IrCo3Ag3Cu in P-4m2, Zn substituting for Ir, 1 in 4 by SevenNet-0 (machine-learned potential) → substitutional energy -1.63 eV
ZrIr in Cmcm, #63, (001) surface, film thickness 6.5 Å by PBEsol → calculated band gap 0.00 eV
La$_2$IrAu$_3$Ga$_4$ in P$\bar{4}$m2, #115 by r²SCAN → density of states within about 0.4 eV of the Fermi energy 0.509 states/eV per atom
Ti$_2$RuAl$_3$ in P6$_3$/mmc, #194, neutral aluminum vacancy (VAl), 36 atoms/cell by optPBE-vdW → density of states within about 0.4 eV of the Fermi energy 0.970 states/eV per atom
La8As3PSe4 in R-3m, Hf substituting for La (next to 2 As, 1 P and 3 Se), 1 in 16 by BEEF-vdW → density of states within about 0.4 eV of the Fermi energy 0.516 states/eV per atom
YZnSbO in P4/nmm, (100) surface, 8.1 Å film by r²SCAN → electron affinity 2.48 eV
Pt$_2$S$_3$Se in Cm, #8, 2D sheet, 2 layers thick by r2SCAN+D3(BJ)+SOC (remark: doubtful) → ionization energy 6.14 eV
MgZn$_5$S$_5$Se in R3m, #160, neutral interstitial zinc ($\mathrm{Zn_{i}}$), pure-element reservoirs, 36-atom supercell by r²SCAN → energy of formation 2.83 eV
V$_2$Ru$_3$Ge$_2$ in R3m, #160 by PET-OMAD-S (machine-learned potential) → compression modulus 218 GPa
Ag$_2$SiSe$_3$ in Cmc2$_1$, #36, (100) surface, film thickness 18.0 Å by r²SCAN → electron affinity 4.21 eV
Pd8Zn2Sb in C2/m, (110) surface, 3.9 Å film by PBEsol (remark: doubtful) → density of states within about 0.2 eV of the Fermi energy 0.532 states/eV per atom
Ru4RhNi3 in Imm2 by r²SCAN → calculated band gap 0.00 eV
Ba$_2$UCuO$_6$ in I4/m, #87, (100) surface, film thickness 11.4 Å by HSE06 → magnetic moment per atom 0.10 μ_B/atom
RuPt4Cu2Al in P4/mmm, neutral Cu vacancy (next to 4 Al and 8 Pt), 32-atom cell, from the pure elements by r2SCAN+D3(BJ) → energy of formation 0.95 eV
wurtzite-stannite Ag$_2$HgSnSe$_4$, cadmium at the mercury position (CdHg), substitution level 1/4 by PBEsol0 → calculated largest gap near E$_F$ 1.023 eV, calculated HOMO-LUMO energy gap ΔE$_{HL}$ 1.023 eV
Sr2Pt4GaAl3 in C222, Ba substituting for Sr, 1 in 6 by PBEsol → substitutional energy 0.43 eV
HfZrCoNi in Amm2, (110) surface, 6.3 Å film by PBEsol → surface energy σ 2.03 J m⁻²
YSc$_4$N$_5$ in C2/m, #12, (100) surface, film thickness 4.6 Å by r²SCAN → E$_{vac}$ − E$_F$ 3.70 eV
W6IrCo in Pm-3, Au substituting for Ir, 1 in 4 by PBEsol (remark: doubtful) → total spin moment m$_s$ of the cell 2.849 μ_B
SiN2 in Pa-3, (001) surface, 6.7 Å film by WC → surface energy σ 2.51 J m⁻²
1T-TaS$_2$ in P$\bar{3}$m1, #164, indium at the tantalum position (InTa), substitution level 1/9 by r2SCAN+rVV10 → substitutional energy 2.37 eV
CaAu$_2$Si$_2$ in I4/mmm, #139, (100) surface, film thickness 8.6 Å by PBEsol → surface energy σ 1.03 J m⁻²
La6NiSn2 in Fm-3m, (111) surface, 5.9 Å film by HSE06 → density of states within about 0.2 eV of the Fermi energy 1.085 states/eV per atom
Mg$_2$CuAl in P6$_3$/mmc, #194, (11$\bar{2}$0) surface, film thickness 10.9 Å by vdW-DF → density of states within about 0.2 eV of the Fermi energy 0.340 states/eV per atom